DFT results

| crystal | symmetry | system | method | remark | result |
|---|---|---|---|---|---|
| PbSn2Si5 | Cmm2 | -2% (001) biaxial strain | GFN1-xTB (tight binding) | doubtful: it relaxed to a cell whose proportions differ from the given one's by over 8% | elastic strain energy 6.550 meV atom⁻¹; mean in-plane stress σ∥ (positive = tensile) -1.952 GPa |
| Ta2RuN3 | P3 | - | PBEsol | - | density of states N(E) averaged over approximately EF ± 0.4 eV 0.382 states/eV per atom |